[PBE+D3(BJ)] 3R-WS2, freestanding sheet, 2-layer slab: reciprocal of the direction-averaged inverse hole effective mass = 0.878 m_0
[GLLB-SC] SnZrS4 (space group #74): reciprocal of the direction-averaged inverse hole effective mass = 0.730 m_0
[DFT (r2SCAN)] KCsSe3 (space group #8): reciprocal of the direction-averaged inverse hole effective mass = 1.551 m_0
[LAK] SnSi3C4 (space group P-43m) (remark: doubtful): reciprocal of the direction-averaged inverse hole effective mass = 0.647 m_0
[PBEsol+D3(BJ)] In4ZnMgS8 (space group #216) (remark: doubtful): reciprocal of the direction-averaged inverse hole effective mass = 1.022 m_0
[DFT (PBEsol)] SnGe3S6Se2 (space group #1) (remark: doubtful): reciprocal of the direction-averaged inverse hole effective mass = 0.580 m_0
[DFT (PBEsol)] LaScAlGaO6 (space group R3) (remark: doubtful): reciprocal of the direction-averaged inverse hole effective mass = 1.949 m_0
[AM05] CdZn5Mg2O8 (space group #1): reciprocal of the direction-averaged inverse hole effective mass = 0.705 m_0